Ni2Al3 (P-3m1), Ge migration by the vacancy mechanism, starting from Ge on Ni's site and a vacancy of Ni, whose lowest pair has Ge moved to Al's site by r²SCAN → m_Ge, lowest-energy state 0 μ_B, relaxation volume in the lowest-energy state 5.9 Å3, d_min(Ge-Ni) in the lowest-energy configuration 2.56 Å, d_min(Ge-Al) in the lowest-energy configuration 2.58 Å